Compound; Space group; measured; Theory; Result
Ga4CoTh; Cmcm, no. 63; -; r2SCAN+rVV10; "D_calc 9.04 g/cm^3; ΔE vs. competing phases 2 meV per atom; atomisation energy per atom 4.39 eV/atom; N(E_F) 0.40 per eV per atom"
Be2PoTe; R3m, no. 160; -; r2SCAN+rVV10; "D_calc 6.22 g/cm^3; ΔE vs. competing phases 6 meV per atom; atomisation energy per atom 3.46 eV/atom"
PbAs2O6; P-31m; density = 6.42 g/cm³ (288 K, specific gravity 15/15 C, crystalline salt); r2SCAN; "D_calc 6.57 g/cm^3; ΔE vs. competing phases -67 meV per atom; atomisation energy per atom 4.24 eV/atom"
Zr2CuTlSe4; R3m, no. 160; -; r2SCAN; "D_calc 6.63 g/cm^3; ΔE vs. competing phases 149 meV per atom; atomisation energy per atom 4.50 eV/atom; N(E_F) 0.59 per eV per atom"
Rb4ThO4; P-421c; -; r2SCAN; "D_calc 4.94 g/cm^3; ΔE vs. competing phases 83 meV per atom; atomisation energy per atom 4.36 eV/atom"
Na2SnS3; C2/c; Na2SnS3 (α (low-temperature), monoclinic, C2/c): density = 3.39 g/cm³ (experimental density); r2SCAN; "D_calc 3.44 g/cm^3; atomisation energy per atom 3.34 eV/atom"
rock-salt BaSe; Fm-3m, no. 225; density = 5.02 g/cm³ (B1), cohesive energy = 191 kcal/mol (298 K); r2SCAN+rVV10; "D_calc 4.98 g/cm^3; ΔE vs. competing phases -340 meV per atom; atomisation energy per atom 4.86 eV/atom"
Os4ZrY; P-3m1, no. 164; -; PBE; "D_calc 14.87 g/cm^3; ΔE vs. competing phases 8 meV per atom; atomisation energy per atom 7.67 eV/atom; N(E_F) 0.92 per eV per atom"
Ca2Pd3Ge; R-3m; -; r2SCAN+rVV10; "D_calc 7.09 g/cm^3; ΔE vs. competing phases -24 meV per atom; atomisation energy per atom 4.44 eV/atom; N(E_F) 0.26 per eV per atom"
GaAuBa2; Amm2, no. 38; -; r2SCAN; "D_calc 6.54 g/cm^3; ΔE vs. competing phases 52 meV per atom; atomisation energy per atom 3.17 eV/atom; N(E_F) 0.64 per eV per atom"
Be2Ir2Ce; I4/mmm, no. 139; -; r2SCAN; "D_calc 11.60 g/cm^3; atomisation energy per atom 5.73 eV/atom; N(E_F) 0.55 per eV per atom"
antiperovskite La3AlN; Pm-3m; -; r2SCAN+rVV10; "D_calc 5.79 g/cm^3; ΔE vs. competing phases -73 meV per atom; atomisation energy per atom 5.15 eV/atom; N(E_F) 0.46 per eV per atom"
InAsO4·H2O; P-1, no. 2; InAsO4(H2O) (triclinic): density = 4.598 g/cm³ (calculated from X-ray cell); r2SCAN; "D_calc 4.56 g/cm^3; ΔE vs. competing phases -2 meV per atom; atomisation energy per atom 4.11 eV/atom"
Al8Tc4Ca; I4/mmm, no. 139; -; r2SCAN; "D_calc 5.11 g/cm^3; ΔE vs. competing phases 72 meV per atom; atomisation energy per atom 4.71 eV/atom; N(E_F) 0.47 per eV per atom"
RhScSi; Pnma, no. 62; -; r2SCAN; "D_calc 6.12 g/cm^3; ΔE vs. competing phases -78 meV per atom; atomisation energy per atom 5.88 eV/atom; N(E_F) 0.35 per eV per atom"
Ta3NdS6; P6_322, no. 182; -; r2SCAN; "D_calc 7.01 g/cm^3; ΔE vs. competing phases 8 meV per atom"
alpha-MoSi2; -; density = 6.31 g/cm³ (given as specific gravity); PBE; "D_calc 6.20 g/cm^3; atomisation energy per atom 5.64 eV/atom; N(E_F) 0.08 per eV per atom"
PdTb2BaO5; P4/mbm, no. 127; -; r2SCAN; "D_calc 8.47 g/cm^3; ΔE vs. competing phases -16 meV per atom"
LaB4N5; Pmn21; -; r2SCAN+rVV10; "D_calc 3.88 g/cm^3; atomisation energy per atom 6.77 eV/atom"
Al2Ir2Ba; P4/nmm, no. 129; -; r2SCAN; "D_calc 9.26 g/cm^3; ΔE vs. competing phases 71 meV per atom; atomisation energy per atom 5.45 eV/atom; N(E_F) 0.38 per eV per atom"
ThTeO4; P2_1/c, no. 14; -; r2SCAN+D4; "D_calc 7.56 g/cm^3; ΔE vs. competing phases 48 meV per atom"
MgAu2I4; I41/a; -; r2SCAN+rVV10; "D_calc 6.01 g/cm^3; ΔE vs. competing phases 58 meV per atom; atomisation energy per atom 2.66 eV/atom"
Sn4Rh; P3_121, no. 152; -; r2SCAN; "D_calc 8.23 g/cm^3; ΔE vs. competing phases 25 meV per atom; atomisation energy per atom 3.92 eV/atom; N(E_F) 0.35 per eV per atom"
RhMnP; P-62m, no. 189; -; r2SCAN; "D_calc 7.82 g/cm^3; atomisation energy per atom 4.76 eV/atom"